Calculated properties

LAK on r²SCAN geometries run on amorphous indium gallium zinc oxide with an atomic ratio of In:Ga:Zn = 1:2:1, Zn atom (bonded to 4 O at 1.90 to 2.02 Å), non-defective cell, melt-quench realization 4 (remark: such values missed their lab check; a learned potential made the glass) finished: QCC C_Q for Zn-67 = 19.6 MHz
HSE06 on r²SCAN geometries run on amorphous indium gallium zinc oxide with an atomic ratio of In:Ga:Zn = 2:1:1, Zn atom (bonded to 4 O; 3.11 Å from the defect) at an O vacancy holding one H (charge -1; as H on metal; the missing O was bonded to 1 In and 2 Ga; nearest metals Ga at 1.9 Å, In at 2.0 Å, Ga at 2.7 Å, Zn at 3.1 Å and Zn at 3.3 Å) (remark: such values missed their lab check; a learned potential made the glass; it may ionize in a larger cell; metals trap two of the electrons, and in HSE06 such forms are almost never as stable as charge +1) finished: QCC C_Q for Zn-67 = 28.9 MHz
LAK on r²SCAN geometries run on amorphous indium gallium zinc oxide with an atomic ratio of In:Ga:Zn = 3:1:2, Zn atom (bonded to 4 O; 3.43 Å from the defect) at interstitial H (charge -1; as H on metal; nearest metals In at 1.8 Å, In at 2.0 Å, In at 2.8 Å, In at 3.0 Å and In at 3.4 Å) (remark: such values missed their lab check; a learned potential made the glass; usually not the lowest form at this charge; includes a lasting rearrangement of the glass) finished: QCC C_Q for Zn-67 = 13.2 MHz
LAK on r²SCAN geometries run on amorphous In-Ga-Zn oxide (In:Ga:Zn = 4:2:3), Zn atom (bonded to 5 O; 3.59 Å from the defect) at an O vacancy holding one H (charge +1; as H on metal; the missing O was bonded to 3 In; nearest metals In at 2.1 Å, In at 2.2 Å, In at 2.4 Å, In at 3.1 Å and In at 3.2 Å) (remark: such values missed their lab check; a learned potential made the glass) finished: QCC C_Q for Zn-67 = 8.5 MHz
DFT-r2SCAN run on amorphous InGaZnO4 of low density (5.24 g/cm³), Zn atom (bonded to 4 O; 2.97 Å from the defect) at an O vacancy holding two H (charge +2; as one H on metal and a hydroxyl; the missing O was bonded to 2 In and 1 Ga; nearest metals Ga at 1.8 Å, In at 2.3 Å, In at 2.4 Å, Ga at 3.2 Å and In at 3.4 Å) (remark: such values missed their lab check; a learned potential made the glass) finished: QCC C_Q for Zn-67 = 19.6 MHz, asymmetry parameter of the nuclear quadrupole interaction = 0.63
HSE06 on r²SCAN geometries run on amorphous InZnO_x (In/Zn = 1/3), Zn atom (bonded to 4 O; 3.93 Å from the defect) at an O vacancy (charge +2; the missing O was bonded to 1 In and 3 Zn; nearest metals In at 2.1 Å, Zn at 2.3 Å, Zn at 2.7 Å, Zn at 3.1 Å and Zn at 3.2 Å) (remark: such values missed their lab check; a learned potential made the glass) finished: QCC C_Q for Zn-67 = 14.1 MHz
LAK on r²SCAN geometries run on amorphous In-Zn oxide (In:Zn = 1:1), Zn atom (bonded to 4 O; 3.43 Å from the defect) at an O vacancy (charge 0; the missing O was bonded to 3 In and 1 Zn; nearest metals Zn at 1.8 Å, In at 2.0 Å, In at 2.5 Å, In at 2.7 Å and Zn at 2.8 Å) (remark: such values missed their lab check; a learned potential made the glass) finished: QCC C_Q for Zn-67 = -28.0 MHz
DFT-r2SCAN run on amorphous InZnO_x (In/Zn = 1/5), Zn atom (bonded to 4 O; 3.64 Å from the defect) at an O vacancy holding one H (charge +1; as H on metal; the missing O was bonded to 1 In and 4 Zn; nearest metals Zn at 1.8 Å, Zn at 2.2 Å, In at 2.2 Å, Zn at 2.6 Å and Zn at 2.7 Å) (remark: such values missed their lab check; a learned potential made the glass) finished: QCC C_Q for Zn-67 = -16.0 MHz, asymmetry parameter of the nuclear quadrupole interaction = 0.60
DFT-r2SCAN run on amorphous indium gallium zinc oxide with an atomic ratio of In:Ga:Zn = 5:1:6, Zn atom (bonded to 4 O; 3.96 Å from the defect) at an O vacancy (charge 0; the missing O was bonded to 1 In, 1 Ga and 1 Zn; nearest metals Ga at 1.5 Å, Zn at 1.7 Å, In at 2.4 Å, Zn at 3.2 Å and In at 3.7 Å) (remark: such values missed their lab check; a learned potential made the glass) finished: QCC C_Q for Zn-67 = -19.1 MHz, asymmetry parameter of the nuclear quadrupole interaction = 0.57
LAK on r²SCAN geometries run on amorphous GaZnO_x (Ga/Zn = 1/5), Zn atom (bonded to 4 O; 3.30 Å from the defect) at an O vacancy holding one H (charge -1; as H on metal; the missing O was bonded to 1 Ga and 3 Zn; nearest metals Zn at 1.4 Å, Zn at 1.9 Å, Zn at 2.0 Å, Ga at 2.3 Å and Zn at 3.3 Å) (remark: such values missed their lab check; a learned potential made the glass; it may ionize in a larger cell; metals trap two of the electrons, and in HSE06 such forms are almost never as stable as charge +1) finished: QCC C_Q for Zn-67 = 20.0 MHz
LAK on r²SCAN geometries run on amorphous indium gallium zinc oxide with an atomic ratio of In:Ga:Zn = 1:1:4, Zn atom (bonded to 4 O; 3.27 Å from the defect) at an O vacancy holding one H (charge +1; as H on metal; the missing O was bonded to 1 Ga and 2 Zn; nearest metals Zn at 1.9 Å, Ga at 1.9 Å, Zn at 2.3 Å, Zn at 3.5 Å and In at 3.6 Å) (remark: such values missed their lab check; a learned potential made the glass; the sign means little, as η is near 1) finished: QCC C_Q for Zn-67 = 12.0 MHz
r²SCAN with semicore states run on amorphous indium gallium zinc oxide with an atomic ratio of In:Ga:Zn = 3:1:1, Zn atom (bonded to 4 O at 1.95 to 2.02 Å), non-defective cell, melt-quench realization 1 (remark: such values missed their lab check; a learned potential made the glass) finished: QCC C_Q for Zn-67 = -13.6 MHz
HSE06 on r²SCAN geometries run on amorphous In-Ga-Zn oxide (In:Ga:Zn = 1:1:2), Zn atom (bonded to 4 O at 1.95 to 2.17 Å), defect-free, quenched sample 6 (remark: such values missed their lab check; a learned potential made the glass) finished: QCC C_Q for Zn-67 = 30.7 MHz
r²SCAN with semicore states run on amorphous GaZnO_x (Ga/Zn = 5/1), Zn atom (bonded to 4 O at 1.91 to 2.04 Å), non-defective cell, melt-quench realization 1 (remark: such values missed their lab check; a learned potential made the glass) finished: QCC C_Q for Zn-67 = 17.0 MHz
LAK on r²SCAN geometries run on amorphous indium gallium zinc oxide with an atomic ratio of In:Ga:Zn = 1:3:2, Zn atom (bonded to 4 O; 3.42 Å from the defect) at interstitial H (charge -1; as H on metal; nearest metals Ga at 1.6 Å, Zn at 2.0 Å, Ga at 2.6 Å, Ga at 2.9 Å and Ga at 3.0 Å) (remark: such values missed their lab check; a learned potential made the glass; usually not the lowest form at this charge) finished: QCC C_Q for Zn-67 = 23.2 MHz
r²SCAN with semicore states run on amorphous In-Zn oxide (In:Zn = 2:1), Zn atom (bonded to 4 O at 1.91 to 2.03 Å), defect-free, quenched sample 1 (remark: such values missed their lab check; a learned potential made the glass) finished: QCC C_Q for Zn-67 = -22.2 MHz
HSE06 on r²SCAN geometries run on amorphous GaZnO_x (Ga/Zn = 1/2), Zn atom (bonded to 4 O; 3.67 Å from the defect) at interstitial H (charge -1; as H on metal; nearest metals Zn at 1.6 Å, Zn at 1.8 Å, Ga at 2.8 Å, Ga at 2.9 Å and Ga at 3.1 Å) (remark: such values missed their lab check; a learned potential made the glass; usually not the lowest form at this charge; the sign means little, as η is near 1) finished: QCC C_Q for Zn-67 = -6.4 MHz
r²SCAN with semicore states run on amorphous indium gallium zinc oxide with an atomic ratio of In:Ga:Zn = 2:1:3, Zn atom (bonded to 4 O at 1.96 to 2.05 Å) (the higher in coupling of 2 such), non-defective cell, melt-quench realization 2 (remark: such values missed their lab check; a learned potential made the glass) finished: QCC C_Q for Zn-67 = 13.2 MHz
HSE06 on r²SCAN geometries run on amorphous indium gallium zinc oxide with an atomic ratio of In:Ga:Zn = 1:3:6, Zn atom (bonded to 4 O; 3.76 Å from the defect) (the lower in coupling of 2 such) at an O vacancy (charge 0; the missing O was bonded to 1 In, 1 Ga and 2 Zn; nearest metals Ga at 1.7 Å, Zn at 1.7 Å, Zn at 1.9 Å, In at 2.8 Å and Ga at 3.5 Å) (remark: such values missed their lab check; a learned potential made the glass; the sign means little, as η is near 1) finished: QCC C_Q for Zn-67 = -14.1 MHz